Simulation summary

bare monoclinic ZrO2(-111), C atom (bonded to 3 H and C; 1.9 Å above the adsorbate-free surface's top heavy atom; one of 2 alike) of intact adsorbed AlEt3, coverage 0.75 per nm²
functional: r2SCAN+rVV10
shortest C-H bond distance: 1.09 Å
longest C–H bond: 1.10 Å
bond distance R(C–C): 1.54 Å

Ru(0001) with one fcc-bound H atom per top-layer Ru atom, C atom (in C12H33HfN4, which has no bond to the surface; bonded to 3 H and N; C-N 1.46 Å) of reacted Hf(NEtMe)4 (turned into C12H33HfN4 (with H from the slab, with no bond to the surface)), coverage 0.63 × 10¹⁴ cm⁻²
functional: r2SCAN+rVV10
remark: other products may be lower
shortest C-H bond distance: 1.09 Å
longest C–H bond: 1.10 Å
height h above the top non-H atom of the adsorbate-free slab: 4.1 Å